Relaxed structures from a DFT study of a C dangling bond (backed by three C) near the interface of SiO2 on diamond(111)

They can include metastable forms and reference structures, such as a clean host or a free molecule. Learned potentials proposed many of the starting structures, and made any amorphous part.

A reaction's end (C200H5O67Si24, net moment 1 μB), relaxed in r2SCAN:
296
Lattice="10.0686 0 0 1.2586 10.8996 0 0.5318 0.5294 20.6019" pbc="T T T"
C 0.137 0.13 0.697
C 2.666 0.126 0.712
C 5.168 0.111 0.667
C 7.689 0.123 0.69
C 1.392 2.316 0.709
C 3.913 2.311 0.677
C 6.429 2.302 0.682
C 8.965 2.307 0.733
C 2.64 4.503 0.725
C 5.167 4.495 0.694
C 7.697 4.478 0.692
C 10.203 4.483 0.749
C 8.932 6.642 0.733
C 1.377 6.658 0.68
C 3.898 6.686 0.723
C 6.424 6.676 0.708
C 5.168 8.845 0.733
C 7.676 8.832 0.71
C 10.198 8.839 0.676
C 2.66 8.854 0.683
C 2.656 1.581 1.211
C 5.169 1.575 1.171
C 7.69 1.575 1.216
C 10.211 1.58 1.223
C 1.386 3.766 1.247
C 3.912 3.766 1.211
C 6.426 3.76 1.199
C 8.953 3.762 1.246
C 2.641 5.95 1.211
C 5.164 5.946 1.236
C 7.677 5.931 1.213
C 10.2 5.928 1.242
C 1.394 8.119 1.183
C 3.911 8.13 1.228
C 6.419 8.121 1.231
C 8.938 8.112 1.217
C 2.655 10.301 1.23
C 5.174 10.293 1.217
C 7.686 10.295 1.22
C 10.204 10.295 1.19
C 5.169 1.577 2.739
C 1.393 8.119 2.746
C 10.203 10.294 2.746
C 2.655 1.583 2.758
C 7.685 1.576 2.756
C 10.209 1.579 2.763
C 1.395 3.759 2.776
C 3.912 3.761 2.756
C 6.426 3.759 2.752
C 8.941 3.759 2.774
C 2.644 5.945 2.759
C 5.166 5.94 2.768
C 7.68 5.933 2.761
C 10.204 5.941 2.772
C 3.905 8.124 2.765
C 6.428 8.118 2.766
C 8.944 8.118 2.759
C 2.654 10.3 2.764
C 5.174 10.304 2.76
C 7.685 10.299 2.759
C 8.945 0.849 3.267
C 1.396 0.854 3.276
C 3.913 0.856 3.269
C 6.426 0.853 3.266
C 2.654 3.034 3.279
C 5.168 3.031 3.264
C 7.683 3.03 3.274
C 10.203 3.031 3.285
C 1.393 5.215 3.285
C 3.906 5.214 3.272
C 6.424 5.21 3.276
C 8.942 5.212 3.282
C 2.648 7.396 3.273
C 5.166 7.395 3.278
C 7.684 7.39 3.274
C 10.204 7.394 3.273
C 1.392 9.571 3.265
C 3.912 9.576 3.277
C 6.428 9.573 3.276
C 8.946 9.571 3.27
C 1.395 0.854 4.815
C 3.912 0.856 4.814
C 6.426 0.853 4.811
C 8.944 0.85 4.81
C 2.654 3.033 4.821
C 5.167 3.03 4.813
C 7.682 3.03 4.815
C 10.203 3.031 4.821
C 1.395 5.215 4.822
C 3.907 5.212 4.814
C 6.425 5.211 4.815
C 8.943 5.213 4.817
C 2.649 7.394 4.814
C 5.168 7.393 4.816
C 7.687 7.391 4.814
C 10.206 7.395 4.816
C 1.392 9.572 4.81
C 3.911 9.575 4.817
C 6.429 9.574 4.814
C 8.947 9.573 4.813
C 1.394 2.305 5.333
C 3.909 2.307 5.335
C 6.425 2.304 5.329
C 8.941 2.302 5.328
C 2.652 4.488 5.335
C 5.165 4.484 5.327
C 7.683 4.485 5.327
C 10.203 4.487 5.33
C 1.395 6.668 5.334
C 3.908 6.664 5.328
C 6.427 6.667 5.327
C 8.945 6.666 5.328
C 2.649 8.847 5.326
C 5.171 8.847 5.327
C 7.688 8.847 5.326
C 10.206 8.846 5.329
C 3.911 11.029 5.329
C 6.429 11.028 5.327
C 8.944 11.025 5.327
C 11.46 11.025 5.323
C 1.392 2.305 6.874
C 3.907 2.307 6.883
C 6.424 2.303 6.873
C 8.941 2.303 6.869
C 2.652 4.488 6.879
C 5.166 4.484 6.87
C 7.684 4.486 6.862
C 10.203 4.487 6.866
C 1.396 6.668 6.877
C 3.91 6.663 6.87
C 6.43 6.667 6.867
C 8.947 6.665 6.867
C 2.651 8.846 6.867
C 5.173 8.847 6.864
C 7.69 8.848 6.866
C 10.208 8.845 6.873
C 3.91 11.029 6.871
C 6.429 11.028 6.868
C 8.943 11.025 6.873
C 11.459 11.026 6.864
C 2.646 1.58 7.399
C 5.165 1.579 7.392
C 7.681 1.576 7.392
C 10.201 1.577 7.384
C 1.393 3.761 7.382
C 3.907 3.761 7.398
C 6.425 3.759 7.377
C 8.942 3.757 7.372
C 2.651 5.943 7.398
C 5.172 5.937 7.381
C 7.684 5.94 7.379
C 10.208 5.94 7.383
C 1.4 8.118 7.397
C 3.909 8.116 7.366
C 6.437 8.125 7.38
C 8.948 8.118 7.377
C 2.646 10.303 7.374
C 5.174 10.302 7.372
C 7.684 10.301 7.387
C 10.204 10.298 7.384
C 5.16 1.579 8.94
C 7.681 1.578 8.946
C 10.197 1.579 8.927
C 1.389 3.761 8.916
C 6.427 3.76 8.911
C 8.942 3.766 8.9
C 5.179 5.942 8.922
C 7.694 5.935 8.92
C 10.2 5.935 8.923
C 3.916 8.132 8.91
C 6.44 8.126 8.924
C 8.949 8.115 8.909
C 2.656 10.295 8.93
C 5.161 10.295 8.922
C 7.684 10.3 8.937
C 10.203 10.296 8.926
C 2.642 1.579 8.956
C 3.906 3.761 8.954
C 2.651 5.944 8.957
C 1.403 8.116 8.961
C 3.911 9.573 9.302
C 3.889 0.846 9.449
C 8.935 0.853 9.447
C 5.163 3.032 9.448
C 7.697 3.037 9.429
C 10.186 3.035 9.417
C 6.44 5.216 9.442
C 8.945 5.209 9.408
C 5.19 7.413 9.399
C 7.694 7.381 9.441
C 10.21 7.379 9.445
C 8.944 9.572 9.431
C 1.384 0.848 9.461
C 6.421 0.854 9.466
C 2.643 3.035 9.469
C 1.382 5.215 9.456
C 3.915 5.216 9.455
C 2.671 7.405 9.474
C 1.398 9.566 9.453
C 6.421 9.573 9.457
H 8.942 5.2 10.493
O 8.913 0.851 10.847
O 7.744 3.061 10.833
O 10.13 3.054 10.816
O 5.241 7.474 10.777
O 8.947 9.576 10.842
O 1.385 0.819 10.889
O 3.832 0.809 10.858
O 6.409 0.859 10.889
O 2.629 3.037 10.888
O 5.158 3.024 10.861
O 1.33 5.223 10.881
O 3.935 5.226 10.874
O 6.484 5.216 10.873
O 7.715 7.333 10.859
O 10.216 7.334 10.857
O 2.735 7.455 10.915
O 1.429 9.546 10.87
O 6.382 9.569 10.882
Si 1.324 3.738 11.524
Si 6.456 3.723 11.504
Si 4.057 6.707 11.501
Si 8.968 8.112 11.502
Si 6.381 11.041 11.557
Si 11.405 11.011 11.555
H 3.921 10.363 11.902
H 3.152 9.093 12.116
O 3.688 9.735 12.602
O 4.48 6.72 13.025
O 1.079 3.644 13.089
O 6.519 3.62 13.087
O 9.03 8.262 13.082
O 11.197 10.992 13.136
O 6.248 11.125 13.15
O 7.182 6.784 14.098
Si 5.561 6.553 14.215
Si 8.486 7.709 14.491
Si 5.836 3.62 14.555
Si 4.87 0.791 14.675
O 4.747 2.423 14.66
Si 0.84 3.329 14.651
Si 11.463 11.161 14.722
O 5.185 5.074 14.766
O 0.765 1.743 14.941
O 9.512 3.924 15.218
O 9.75 6.937 15.182
O 2.111 4.059 15.332
O 5.124 7.644 15.288
O 2.476 10.127 15.322
O 6.3 0.557 15.356
O 8.178 8.946 15.5
O 10.079 10.886 15.524
O 4.963 10.972 15.548
O 6.989 3.556 15.671
Si 8.602 10.438 16.01
Si 8.344 4.109 16.326
Si 3.718 10.275 16.34
O 3.187 6.294 16.509
Si 2.369 4.911 16.674
Si 9.842 6.459 16.738
Si 4.403 7.346 16.685
O 8.41 5.663 16.869
O 3.969 8.845 17.081
O 10.96 5.362 17.168
O 10.254 7.758 17.647
O 8.421 10.59 17.615
O 3.271 11.158 17.634
O 8.478 3.244 17.678
O 3.108 3.86 17.665
O 5.505 6.672 17.668
Si 8.292 3.492 19.241
Si 3.179 3.621 19.243
Si 5.666 6.537 19.249
Si 10.628 7.862 19.22
Si 8.256 10.77 19.195
Si 3.207 10.898 19.216
O 5.685 0.579 19.839
O 1.868 7.139 19.848
O 10.711 9.352 19.842
O 0.665 0.674 19.894
O 3.244 0.651 19.908
O 8.232 0.651 19.877
O 6.968 2.821 19.869
O 9.566 2.845 19.945
O 1.898 2.888 19.889
O 4.45 2.855 19.86
O 5.693 5.045 19.866
O 8.281 4.993 19.864
O 3.127 5.074 19.925
O 9.431 7.101 19.945
O 4.418 7.278 19.924
O 6.942 7.259 19.894
O 8.179 9.324 19.901
O 3.241 9.4 19.857
H 5.699 9.372 20.249
H 10.734 5.009 20.267

A reaction's end (C200H5O67Si24, net moment 1 μB), relaxed in r2SCAN:
296
Lattice="10.0686 0 0 1.2586 10.8996 0 0.5318 0.5294 20.6019" pbc="T T T"
C 0.135 0.129 0.699
C 2.665 0.125 0.715
C 5.167 0.11 0.667
C 7.688 0.122 0.691
C 1.39 2.314 0.71
C 3.911 2.309 0.679
C 6.427 2.301 0.683
C 8.963 2.306 0.734
C 2.639 4.502 0.726
C 5.165 4.494 0.696
C 7.695 4.477 0.693
C 10.201 4.482 0.75
C 8.93 6.641 0.733
C 1.376 6.657 0.682
C 3.897 6.686 0.723
C 6.422 6.676 0.709
C 5.166 8.844 0.734
C 7.674 8.832 0.709
C 10.197 8.838 0.677
C 2.659 8.853 0.686
C 2.654 1.58 1.213
C 5.168 1.573 1.171
C 7.688 1.573 1.217
C 10.209 1.579 1.224
C 1.384 3.765 1.247
C 3.91 3.765 1.212
C 6.424 3.759 1.2
C 8.951 3.761 1.246
C 2.639 5.949 1.212
C 5.162 5.945 1.237
C 7.675 5.93 1.213
C 10.198 5.927 1.242
C 1.392 8.118 1.185
C 3.909 8.13 1.229
C 6.418 8.121 1.231
C 8.936 8.111 1.216
C 2.653 10.3 1.232
C 5.172 10.292 1.219
C 7.683 10.294 1.22
C 10.202 10.294 1.192
C 5.167 1.576 2.74
C 1.391 8.119 2.748
C 10.201 10.293 2.748
C 2.653 1.581 2.76
C 7.683 1.575 2.757
C 10.207 1.577 2.765
C 1.393 3.758 2.777
C 3.909 3.76 2.757
C 6.424 3.757 2.752
C 8.94 3.758 2.774
C 2.642 5.945 2.761
C 5.164 5.94 2.769
C 7.678 5.932 2.761
C 10.203 5.94 2.772
C 3.903 8.124 2.767
C 6.426 8.117 2.768
C 8.942 8.117 2.76
C 2.652 10.299 2.767
C 5.172 10.303 2.762
C 7.683 10.297 2.76
C 8.943 0.848 3.268
C 1.394 0.853 3.278
C 3.911 0.854 3.271
C 6.424 0.851 3.268
C 2.652 3.033 3.28
C 5.166 3.029 3.264
C 7.681 3.03 3.275
C 10.201 3.03 3.285
C 1.391 5.214 3.285
C 3.904 5.214 3.274
C 6.422 5.21 3.276
C 8.94 5.212 3.282
C 2.646 7.395 3.275
C 5.164 7.395 3.281
C 7.682 7.389 3.275
C 10.202 7.393 3.274
C 1.391 9.57 3.268
C 3.91 9.575 3.28
C 6.426 9.572 3.279
C 8.944 9.57 3.271
C 8.942 0.848 4.812
C 1.393 0.852 4.819
C 3.909 0.854 4.818
C 6.423 0.851 4.813
C 2.651 3.032 4.821
C 5.165 3.029 4.812
C 7.68 3.029 4.814
C 10.2 3.03 4.821
C 1.392 5.214 4.822
C 3.905 5.212 4.816
C 6.423 5.21 4.815
C 8.941 5.213 4.816
C 2.647 7.394 4.818
C 5.165 7.393 4.819
C 7.685 7.391 4.815
C 10.203 7.394 4.816
C 1.391 9.57 4.813
C 3.909 9.574 4.821
C 6.426 9.573 4.818
C 8.944 9.572 4.815
C 1.391 2.304 5.334
C 3.907 2.305 5.335
C 6.423 2.303 5.328
C 8.939 2.301 5.328
C 2.65 4.486 5.334
C 5.163 4.483 5.326
C 7.681 4.485 5.326
C 10.201 4.486 5.329
C 1.393 6.668 5.335
C 3.906 6.665 5.332
C 6.424 6.666 5.329
C 8.943 6.665 5.328
C 2.648 8.846 5.332
C 5.167 8.847 5.334
C 7.685 8.846 5.328
C 10.204 8.845 5.331
C 3.909 11.027 5.335
C 6.424 11.026 5.332
C 8.941 11.024 5.328
C 11.459 11.024 5.328
C 1.389 2.304 6.874
C 3.905 2.305 6.881
C 6.422 2.303 6.87
C 8.938 2.302 6.867
C 2.65 4.486 6.876
C 5.164 4.482 6.867
C 7.682 4.485 6.86
C 10.2 4.486 6.864
C 1.393 6.666 6.877
C 3.908 6.663 6.875
C 6.428 6.666 6.868
C 8.944 6.664 6.866
C 2.65 8.846 6.875
C 5.169 8.847 6.874
C 7.687 8.848 6.868
C 10.205 8.844 6.874
C 3.907 11.027 6.879
C 6.423 11.026 6.876
C 8.94 11.025 6.872
C 11.458 11.024 6.869
C 2.643 1.58 7.4
C 5.164 1.579 7.391
C 7.678 1.575 7.391
C 10.197 1.577 7.383
C 1.39 3.76 7.38
C 3.905 3.759 7.396
C 6.423 3.758 7.374
C 8.939 3.757 7.369
C 2.648 5.939 7.396
C 5.17 5.933 7.38
C 7.682 5.939 7.378
C 10.205 5.939 7.382
C 1.397 8.117 7.399
C 3.907 8.119 7.383
C 6.434 8.124 7.385
C 8.945 8.117 7.377
C 2.647 10.301 7.389
C 5.165 10.298 7.393
C 7.682 10.301 7.389
C 10.201 10.297 7.384
C 5.161 1.582 8.933
C 7.677 1.578 8.944
C 10.191 1.582 8.925
C 1.385 3.76 8.913
C 3.904 3.759 8.949
C 6.427 3.759 8.907
C 8.938 3.766 8.896
C 5.178 5.935 8.918
C 7.692 5.934 8.918
C 10.197 5.933 8.921
C 3.915 8.121 8.917
C 6.439 8.123 8.929
C 8.947 8.114 8.909
C 2.649 10.3 8.932
C 5.162 10.298 8.936
C 7.683 10.3 8.937
C 10.197 10.297 8.924
C 2.639 1.582 8.954
C 2.647 5.935 8.951
C 1.398 8.112 8.961
C 8.928 0.855 9.445
C 5.163 3.033 9.444
C 7.695 3.036 9.425
C 10.18 3.037 9.414
C 6.441 5.213 9.44
C 8.942 5.208 9.405
C 5.191 7.4 9.402
C 7.692 7.379 9.441
C 10.206 7.377 9.445
C 1.389 9.568 9.447
C 8.942 9.572 9.431
C 1.379 0.856 9.463
C 3.893 0.859 9.45
C 6.418 0.855 9.47
C 2.639 3.036 9.466
C 1.377 5.212 9.454
C 3.914 5.209 9.451
C 2.666 7.387 9.467
C 3.91 9.573 9.453
C 6.426 9.573 9.463
H 8.939 5.198 10.489
O 3.861 0.883 10.847
O 7.746 3.057 10.828
O 10.118 3.063 10.813
O 5.261 7.416 10.78
O 3.94 9.592 10.847
O 8.952 9.575 10.84
O 1.358 0.868 10.888
O 6.405 0.861 10.895
O 8.892 0.856 10.851
O 2.624 3.045 10.884
O 5.162 3.034 10.856
O 1.321 5.219 10.879
O 3.933 5.204 10.872
O 6.494 5.21 10.87
O 7.718 7.328 10.859
O 10.213 7.332 10.857
O 2.707 7.393 10.915
O 1.397 9.555 10.876
O 6.43 9.571 10.886
H 3.134 9.143 11.134
Si 1.317 3.735 11.519
Si 6.461 3.72 11.499
Si 4.055 6.682 11.497
Si 8.966 8.113 11.5
Si 6.355 11.047 11.547
Si 11.401 11.037 11.539
O 4.474 6.729 13.027
O 1.075 3.636 13.087
O 6.527 3.616 13.084
O 9.026 8.265 13.082
O 11.312 10.954 13.129
O 6.205 11.099 13.149
H 3.991 9.403 13.288
O 7.181 6.779 14.099
Si 5.56 6.545 14.211
Si 5.843 3.616 14.549
Si 8.488 7.704 14.489
Si 0.838 3.334 14.649
Si 4.888 0.785 14.669
O 4.76 2.414 14.659
Si 11.487 11.157 14.725
O 5.181 5.067 14.757
O 0.755 1.748 14.951
O 9.511 3.93 15.218
O 9.753 6.934 15.181
O 6.334 0.549 15.317
O 2.111 4.06 15.331
O 5.122 7.637 15.288
O 2.526 10.135 15.308
O 8.178 8.935 15.507
O 10.101 10.851 15.507
O 4.999 10.966 15.573
O 6.99 3.559 15.671
Si 8.616 10.428 16.003
Si 8.344 4.113 16.328
Si 3.747 10.276 16.358
O 3.188 6.293 16.512
Si 2.368 4.91 16.676
Si 9.843 6.46 16.738
Si 4.408 7.339 16.689
O 8.409 5.667 16.87
O 3.985 8.841 17.089
O 10.96 5.363 17.169
O 10.255 7.76 17.646
O 8.426 10.601 17.606
O 3.272 11.157 17.638
O 8.478 3.246 17.678
O 3.106 3.858 17.666
O 5.51 6.663 17.669
Si 8.291 3.491 19.243
Si 3.178 3.62 19.245
Si 10.628 7.862 19.221
Si 8.257 10.771 19.192
Si 3.205 10.897 19.223
Si 5.667 6.534 19.251
O 5.684 0.578 19.837
O 1.867 7.139 19.849
O 10.71 9.352 19.842
O 0.662 0.674 19.896
O 3.243 0.65 19.91
O 8.231 0.65 19.877
O 6.967 2.82 19.87
O 9.564 2.844 19.945
O 1.896 2.886 19.89
O 4.448 2.854 19.861
O 5.691 5.042 19.867
O 8.279 4.992 19.864
O 3.125 5.073 19.925
O 9.43 7.1 19.945
O 4.417 7.277 19.924
O 6.941 7.258 19.895
O 8.178 9.325 19.898
O 3.239 9.399 19.858
H 10.733 5.008 20.267
H 5.697 9.372 20.25

A reaction's end (C200H5O67Si24, net moment 1 μB), relaxed in r2SCAN:
296
Lattice="10.0686 0 0 1.2586 10.8996 0 0.5318 0.5294 20.6019" pbc="T T T"
C 0.137 0.128 0.697
C 2.666 0.125 0.712
C 5.169 0.109 0.667
C 7.689 0.122 0.691
C 1.392 2.314 0.709
C 3.913 2.309 0.677
C 6.429 2.301 0.682
C 8.964 2.305 0.732
C 2.64 4.502 0.725
C 5.167 4.494 0.694
C 7.697 4.476 0.692
C 10.203 4.482 0.749
C 8.932 6.64 0.733
C 1.377 6.657 0.681
C 3.898 6.685 0.722
C 6.424 6.675 0.708
C 5.168 8.843 0.733
C 7.676 8.831 0.711
C 10.198 8.838 0.677
C 2.66 8.852 0.683
C 2.656 1.58 1.211
C 5.169 1.573 1.171
C 7.69 1.573 1.216
C 10.21 1.578 1.223
C 1.386 3.765 1.247
C 3.912 3.764 1.21
C 6.426 3.758 1.199
C 8.953 3.76 1.246
C 2.641 5.948 1.21
C 5.164 5.944 1.235
C 7.677 5.929 1.213
C 10.2 5.926 1.242
C 1.394 8.118 1.183
C 3.911 8.129 1.227
C 6.419 8.12 1.231
C 8.938 8.11 1.217
C 2.655 10.3 1.23
C 5.174 10.292 1.217
C 7.685 10.293 1.221
C 10.204 10.293 1.191
C 5.169 1.576 2.739
C 1.393 8.118 2.746
C 10.203 10.293 2.747
C 2.655 1.581 2.758
C 7.685 1.575 2.756
C 10.209 1.577 2.763
C 1.395 3.757 2.776
C 3.912 3.759 2.756
C 6.426 3.757 2.752
C 8.941 3.757 2.774
C 2.644 5.944 2.759
C 5.166 5.939 2.768
C 7.68 5.931 2.761
C 10.204 5.939 2.772
C 3.904 8.123 2.765
C 6.428 8.116 2.766
C 8.944 8.116 2.76
C 2.653 10.298 2.764
C 5.174 10.302 2.76
C 7.685 10.297 2.759
C 8.945 0.848 3.267
C 1.396 0.853 3.276
C 3.913 0.854 3.269
C 6.426 0.851 3.267
C 2.654 3.032 3.279
C 5.168 3.029 3.264
C 7.683 3.029 3.275
C 10.203 3.03 3.285
C 1.393 5.213 3.285
C 3.906 5.212 3.272
C 6.424 5.208 3.276
C 8.942 5.21 3.282
C 2.648 7.394 3.273
C 5.166 7.393 3.278
C 7.684 7.388 3.275
C 10.204 7.392 3.274
C 1.392 9.569 3.266
C 3.912 9.574 3.277
C 6.428 9.572 3.276
C 8.946 9.57 3.27
C 8.943 0.848 4.811
C 1.394 0.852 4.815
C 3.912 0.854 4.814
C 6.426 0.851 4.812
C 2.654 3.031 4.821
C 5.168 3.028 4.813
C 7.682 3.028 4.815
C 10.202 3.029 4.821
C 1.394 5.212 4.822
C 3.907 5.21 4.814
C 6.425 5.209 4.815
C 8.943 5.211 4.817
C 2.649 7.392 4.814
C 5.168 7.391 4.816
C 7.687 7.39 4.815
C 10.205 7.393 4.816
C 1.392 9.57 4.81
C 3.911 9.573 4.816
C 6.429 9.572 4.814
C 8.946 9.571 4.814
C 1.393 2.304 5.333
C 3.91 2.305 5.335
C 6.425 2.302 5.33
C 8.941 2.3 5.329
C 2.652 4.486 5.335
C 5.165 4.482 5.327
C 7.683 4.483 5.327
C 10.203 4.484 5.33
C 1.395 6.666 5.334
C 3.908 6.662 5.328
C 6.426 6.665 5.328
C 8.945 6.664 5.329
C 2.649 8.845 5.325
C 5.171 8.845 5.327
C 7.688 8.845 5.327
C 10.206 8.844 5.33
C 3.911 11.027 5.329
C 6.429 11.026 5.327
C 8.943 11.024 5.328
C 11.46 11.023 5.324
C 1.392 2.303 6.874
C 3.907 2.305 6.882
C 6.425 2.301 6.874
C 8.941 2.3 6.87
C 2.652 4.486 6.878
C 5.166 4.482 6.87
C 7.684 4.484 6.863
C 10.203 4.485 6.866
C 1.395 6.665 6.877
C 3.91 6.661 6.87
C 6.43 6.665 6.868
C 8.946 6.663 6.867
C 2.651 8.844 6.866
C 5.173 8.845 6.864
C 7.689 8.846 6.867
C 10.208 8.843 6.873
C 3.91 11.027 6.871
C 6.429 11.027 6.869
C 8.943 11.023 6.875
C 11.459 11.024 6.865
C 2.646 1.579 7.397
C 5.165 1.577 7.392
C 7.681 1.573 7.395
C 10.201 1.574 7.385
C 1.393 3.759 7.382
C 3.907 3.759 7.398
C 6.426 3.757 7.378
C 8.941 3.755 7.372
C 2.651 5.94 7.397
C 5.172 5.934 7.382
C 7.684 5.938 7.38
C 10.207 5.938 7.383
C 1.399 8.116 7.396
C 3.909 8.114 7.365
C 6.436 8.123 7.382
C 8.947 8.116 7.377
C 2.646 10.301 7.373
C 5.173 10.3 7.372
C 7.684 10.299 7.389
C 10.204 10.295 7.386
C 5.16 1.577 8.938
C 10.198 1.575 8.928
C 1.389 3.759 8.916
C 6.428 3.757 8.912
C 8.942 3.763 8.9
C 5.178 5.939 8.925
C 7.694 5.933 8.921
C 10.2 5.932 8.923
C 3.915 8.129 8.908
C 6.439 8.124 8.927
C 8.949 8.113 8.909
C 2.656 10.293 8.929
C 5.16 10.294 8.923
C 7.682 10.298 8.94
C 10.204 10.294 8.928
C 2.642 1.577 8.953
C 7.682 1.574 8.951
C 3.906 3.759 8.954
C 2.65 5.941 8.956
C 1.402 8.113 8.958
C 3.911 9.571 9.303
C 3.89 0.847 9.449
C 5.163 3.029 9.447
C 7.697 3.033 9.43
C 10.186 3.032 9.417
C 6.44 5.213 9.444
C 8.945 5.207 9.408
C 5.188 7.41 9.399
C 7.693 7.379 9.442
C 10.21 7.377 9.444
C 8.944 9.571 9.432
C 1.387 0.846 9.462
C 8.938 0.848 9.453
C 6.419 0.851 9.47
C 2.643 3.033 9.468
C 1.382 5.213 9.456
C 3.915 5.213 9.455
C 2.669 7.402 9.469
C 1.4 9.562 9.453
C 6.418 9.572 9.46
H 8.943 5.197 10.493
O 3.828 0.82 10.85
O 7.747 3.055 10.834
O 10.13 3.051 10.816
O 5.234 7.472 10.78
O 8.946 9.575 10.842
O 1.397 0.816 10.884
O 8.926 0.84 10.854
O 6.4 0.851 10.891
O 2.629 3.038 10.887
O 5.159 3.024 10.861
O 1.329 5.219 10.882
O 3.934 5.221 10.879
O 6.485 5.212 10.876
O 7.713 7.333 10.86
O 10.214 7.331 10.856
O 2.729 7.456 10.905
O 1.441 9.537 10.868
O 6.37 9.569 10.887
Si 1.323 3.733 11.523
Si 6.459 3.717 11.504
Si 4.04 6.706 11.492
Si 8.968 8.112 11.5
Si 6.357 11.047 11.561
Si 11.432 11.001 11.553
H 3.763 9.527 11.785
O 3.766 9.81 12.709
O 4.45 6.778 13.026
O 1.075 3.643 13.09
O 6.526 3.613 13.088
O 9.03 8.259 13.081
O 11.22 10.979 13.137
H 3.488 9.037 13.209
O 6.293 11.141 13.158
O 7.165 6.799 14.098
Si 5.546 6.565 14.204
Si 5.831 3.629 14.548
Si 8.479 7.718 14.489
Si 4.891 0.799 14.677
O 4.747 2.43 14.67
Si 0.834 3.333 14.651
O 5.161 5.082 14.724
Si 11.475 11.161 14.719
O 0.761 1.747 14.951
O 9.504 3.926 15.219
O 9.739 6.943 15.186
O 2.103 4.066 15.333
O 5.099 7.65 15.284
O 2.513 10.129 15.3
O 6.322 0.581 15.368
O 8.169 8.958 15.493
O 10.101 10.865 15.53
O 4.991 10.969 15.559
O 6.972 3.594 15.676
Si 8.613 10.443 16.012
Si 8.338 4.119 16.329
Si 3.737 10.285 16.348
O 3.183 6.297 16.517
Si 2.362 4.914 16.678
Si 9.837 6.466 16.742
Si 4.399 7.349 16.694
O 8.406 5.67 16.877
O 3.974 8.851 17.088
O 10.955 5.368 17.171
O 10.254 7.765 17.647
O 8.431 10.586 17.617
O 3.269 11.163 17.633
O 8.471 3.246 17.676
O 3.103 3.861 17.665
O 5.508 6.674 17.666
Si 8.291 3.491 19.241
Si 3.178 3.619 19.244
Si 5.668 6.535 19.249
Si 10.629 7.863 19.221
Si 8.259 10.768 19.196
Si 3.206 10.898 19.217
O 5.686 0.577 19.838
O 1.868 7.139 19.848
O 10.712 9.353 19.843
O 3.244 0.65 19.907
O 0.664 0.673 19.894
O 8.233 0.65 19.878
O 6.968 2.82 19.87
O 9.565 2.844 19.944
O 1.898 2.886 19.889
O 4.45 2.854 19.859
O 5.693 5.043 19.865
O 8.28 4.992 19.864
O 3.126 5.072 19.925
O 9.432 7.1 19.945
O 4.418 7.276 19.922
O 6.943 7.258 19.894
O 8.18 9.322 19.902
O 3.24 9.4 19.855
H 5.7 9.371 20.249
H 10.734 5.008 20.267
